Computed values

amorphous oxide of Ga and Zn in the atomic ratio 5:1, O atom (neighbours Ga at 1.77 Å (which has 4 O), Ga at 1.79 Å (4 O); 2.09 Å from the defect) at an O vacancy (charge +2; the missing O was bonded to 3 Ga; nearest metals Ga at 1.6 Å, Ga at 2.2 Å, Ga at 2.6 Å, Ga at 3.3 Å and Ga at 3.4 Å), 1 eV broadening, energy scale calibrated to ZnO's measured peak by LAK with a full core hole on r2SCAN geometries (remark: not checked against measurements; a learned potential made the glass; includes a lasting rearrangement of the glass) => σ_peak of the O K-edge absorption (single peak) 1.19 Mb
amorphous InGaZnO4 (cooled at 3 K/ps), O atom (neighbours Ga at 1.96 Å (which has 5 O), In at 2.16 Å (6 O), In at 2.21 Å (6 O), In at 2.26 Å (5 O)), defect-free, quenched sample 6, 1 eV broadening, energy scale calibrated to ZnO's measured peak by r2SCAN with half a core hole (remark: not checked against measurements; a learned potential made the glass) => O K-edge σ_abs at peak 1 of 3 1.32 Mb, O K-edge XAS intensity at the top of peak 2 of 3 (as a cross section) 0.94 Mb, O K-edge NEXAFS cross section at the 3rd of 3 maxima 0.77 Mb
amorphous In-Ga-Zn-O (In:Ga:Zn = 3:2:1), O atom (neighbours Ga at 1.85 Å (which has 4 O), In at 2.21 Å (6 O), In at 2.21 Å (6 O), Ga at 2.22 Å (5 O)), defect-free, quenched sample 4, 1 eV broadening, energy scale calibrated to ZnO's measured peak by LAK with a full core hole on r2SCAN geometries (remark: not checked against measurements; a learned potential made the glass) => O K-edge σ_abs at peak 1 of 3 0.90 Mb, O K-edge XAS intensity at the top of peak 2 of 3 (as a cross section) 0.85 Mb, O K-edge NEXAFS cross section at the 3rd of 3 maxima 0.51 Mb
amorphous oxide of Ga and Zn in the atomic ratio 1:5, O atom (neighbours Ga at 1.83 Å (which has 4 O), Zn at 2.04 Å (4 O), Zn at 2.08 Å (4 O), Zn at 2.23 Å (5 O); 3.88 Å from the defect) at an O vacancy (charge +2; the missing O was bonded to 4 Zn; nearest metals Zn at 1.6 Å, Zn at 1.9 Å, Zn at 2.2 Å, Zn at 2.5 Å and Zn at 3.1 Å), 1 eV broadening, energy scale calibrated to ZnO's measured peak by r2SCAN with half a core hole (remark: not checked against measurements; a learned potential made the glass; includes a lasting rearrangement of the glass) => O K-edge σ_abs at peak 1 of 4 1.15 Mb, O K-edge XAS intensity at the top of peak 2 of 4 (as a cross section) 1.03 Mb, O K-edge NEXAFS cross section at the 3rd of 4 maxima 0.80 Mb, O K-edge NEXAFS peak height (absolute cross section, 4th of 4 peaks) 0.71 Mb
amorphous oxide of In and Zn in the atomic ratio 1:2, O atom (neighbours In at 2.04 Å (which has 5 O), Zn at 2.06 Å (5 O), Zn at 2.12 Å (4 O), In at 2.13 Å (5 O)), defect-free, quenched sample 2, 1 eV broadening, energy scale calibrated to ZnO's measured peak by LAK with a full core hole on r2SCAN geometries (remark: not checked against measurements; a learned potential made the glass) => O K-edge σ_abs at peak 1 of 5 0.87 Mb, O K-edge XAS intensity at the top of peak 2 of 5 (as a cross section) 0.95 Mb, O K-edge NEXAFS cross section at the 3rd of 5 maxima 0.83 Mb, O K-edge NEXAFS peak height (absolute cross section, 4th of 5 peaks) 0.44 Mb, O K-edge NEXAFS peak height (absolute cross section, 5th of 5 peaks) 0.39 Mb
amorphous In-Ga-Zn-O (In:Ga:Zn = 3:1:1), O atom (neighbours Zn at 1.91 Å (which has 4 O), Zn at 2.04 Å (5 O), In at 2.11 Å (5 O), In at 2.24 Å (6 O)), defect-free, quenched sample 8, 1 eV broadening, energy scale calibrated to ZnO's measured peak by r2SCAN with half a core hole (remark: not checked against measurements; a learned potential made the glass) => O K-edge σ_abs at peak 1 of 4 1.04 Mb, O K-edge XAS intensity at the top of peak 2 of 4 (as a cross section) 1.03 Mb, O K-edge NEXAFS cross section at the 3rd of 4 maxima 0.77 Mb, O K-edge NEXAFS peak height (absolute cross section, 4th of 4 peaks) 0.47 Mb
amorphous In-Ga-Zn oxide (In:Ga:Zn = 1:4:1), O atom (neighbours Ga at 1.83 Å (which has 4 O), Ga at 1.87 Å (4 O), Ga at 2.02 Å (6 O); 3.39 Å from the defect) at an O vacancy (charge +2; the missing O was bonded to 1 In and 2 Ga; nearest metals Ga at 2.6 Å, In at 2.7 Å, Ga at 3.1 Å, Ga at 3.3 Å and Zn at 3.4 Å), 1 eV broadening, energy scale calibrated to ZnO's measured peak by LAK with a full core hole on r2SCAN geometries (remark: not checked against measurements; a learned potential made the glass; includes a lasting rearrangement of the glass) => O K-edge σ_abs at peak 1 of 2 1.23 Mb, O K-edge XAS intensity at the top of peak 2 of 2 (as a cross section) 0.93 Mb
amorphous In-Zn oxide (In:Zn = 5:1), O atom (neighbours In at 2.09 Å (which has 6 O), In at 2.09 Å (6 O), In at 2.13 Å (6 O)), defect-free, quenched sample 1, 1 eV broadening, energy scale calibrated to ZnO's measured peak by LAK with a full core hole on r2SCAN geometries (remark: not checked against measurements; a learned potential made the glass) => O K-edge σ_abs at peak 1 of 2 0.89 Mb, O K-edge XAS intensity at the top of peak 2 of 2 (as a cross section) 0.85 Mb
amorphous In-Ga oxide (In:Ga = 1:5), O atom (neighbours Ga at 1.81 Å (which has 4 O), Ga at 1.82 Å (4 O)), defect-free, quenched sample 8, 1 eV broadening, energy scale calibrated to ZnO's measured peak by r2SCAN with half a core hole (remark: not checked against measurements; a learned potential made the glass) => O K-edge σ_abs at peak 1 of 4 1.07 Mb, O K-edge XAS intensity at the top of peak 2 of 4 (as a cross section) 0.87 Mb, O K-edge NEXAFS cross section at the 3rd of 4 maxima 0.68 Mb, O K-edge NEXAFS peak height (absolute cross section, 4th of 4 peaks) 0.61 Mb
amorphous oxide of In and Zn in the atomic ratio 1:3, O atom (neighbours Zn at 1.96 Å (which has 4 O), In at 2.08 Å (5 O), In at 2.15 Å (6 O), Zn at 2.26 Å (4 O)), defect-free, quenched sample 5, 1 eV broadening, energy scale calibrated to ZnO's measured peak by r2SCAN with half a core hole (remark: not checked against measurements; a learned potential made the glass) => O K-edge σ_abs at peak 1 of 3 1.16 Mb, O K-edge XAS intensity at the top of peak 2 of 3 (as a cross section) 0.89 Mb, O K-edge NEXAFS cross section at the 3rd of 3 maxima 0.81 Mb
amorphous oxide of In and Ga in the atomic ratio 1:1, mean spectrum of 8 random O atoms, defect-free, quenched sample 5, 1 eV broadening, energy scale calibrated to ZnO's measured peak by r2SCAN with half a core hole (remark: not checked against measurements; a learned potential made the glass) => O K-edge σ_abs at peak 1 of 2 0.85 Mb, O K-edge XAS intensity at the top of peak 2 of 2 (as a cross section) 0.92 Mb
non-crystalline Ga2O3, O atom (neighbours Ga at 1.84 Å (which has 4 O), Ga at 1.85 Å (4 O), Ga at 2.13 Å (5 O)), defect-free, quenched sample 7, 1 eV broadening, energy scale calibrated to ZnO's measured peak by r2SCAN with a full core hole (remark: not checked against measurements; a learned potential made the glass) => O K-edge σ_abs at peak 1 of 3 1.18 Mb, O K-edge XAS intensity at the top of peak 2 of 3 (as a cross section) 0.89 Mb, O K-edge NEXAFS cross section at the 3rd of 3 maxima 0.44 Mb
amorphous oxide of In and Zn in the atomic ratio 2:1, O atom (neighbours Zn at 1.91 Å (which has 5 O), Zn at 1.92 Å (4 O), In at 2.24 Å (4 O); 3.1 Å from the defect) at an O vacancy (charge 0; the missing O was bonded to 3 In; nearest metals In at 1.3 Å, In at 1.7 Å, In at 3.4 Å, Zn at 3.5 Å and In at 3.5 Å), 1 eV broadening, energy scale calibrated to ZnO's measured peak by LAK with a full core hole on r2SCAN geometries (remark: not checked against measurements; a learned potential made the glass; the structure isn't a minimum in HSE06; it may ionize in a larger cell; includes a lasting rearrangement of the glass) => O K-edge σ_abs at peak 1 of 3 0.72 Mb, O K-edge XAS intensity at the top of peak 2 of 3 (as a cross section) 0.90 Mb, O K-edge NEXAFS cross section at the 3rd of 3 maxima 0.61 Mb
amorphous In-Ga-Zn oxide (In:Ga:Zn = 1:3:2), O atom (neighbours Ga at 1.83 Å (which has 4 O), Zn at 1.95 Å (4 O), Zn at 1.95 Å (4 O)), defect-free, quenched sample 5, 1 eV broadening, energy scale calibrated to ZnO's measured peak by r2SCAN with half a core hole (remark: not checked against measurements; a learned potential made the glass) => O K-edge σ_abs at peak 1 of 3 0.98 Mb, O K-edge XAS intensity at the top of peak 2 of 3 (as a cross section) 1.23 Mb, O K-edge NEXAFS cross section at the 3rd of 3 maxima 0.59 Mb
amorphous oxide of In and Ga in the atomic ratio 1:2, O atom (neighbours Ga at 1.85 Å (which has 4 O), Ga at 1.89 Å (5 O), In at 2.28 Å (6 O)), defect-free, quenched sample 1, 1 eV broadening, energy scale calibrated to ZnO's measured peak by r2SCAN with half a core hole (remark: not checked against measurements; a learned potential made the glass) => O K-edge σ_abs at peak 1 of 3 0.99 Mb, O K-edge XAS intensity at the top of peak 2 of 3 (as a cross section) 1.13 Mb, O K-edge NEXAFS cross section at the 3rd of 3 maxima 0.80 Mb
amorphous oxide of In and Ga in the atomic ratio 3:1, O atom (neighbours Ga at 1.88 Å (which has 4 O), Ga at 1.89 Å (4 O), In at 2.23 Å (6 O)), defect-free, quenched sample 5, 1 eV broadening, energy scale calibrated to ZnO's measured peak by LAK with a full core hole on r2SCAN geometries (remark: not checked against measurements; a learned potential made the glass) => O K-edge σ_abs at peak 1 of 2 1.29 Mb, O K-edge XAS intensity at the top of peak 2 of 2 (as a cross section) 0.39 Mb